DFT results

We ran LDA on SnTe3(100) surface [P4/nmm] (8.8 Å film) and found that its calculated energy gap is 0.00 eV.
We ran PBEsol+D3(BJ) on Cs2Li3GaO4 [Ibam] and found that its calculated widest band gap in the vicinity of the Fermi level is 3.801 eV and its calculated ε(lowest unoccupied) − ε(highest occupied) is 3.801 eV.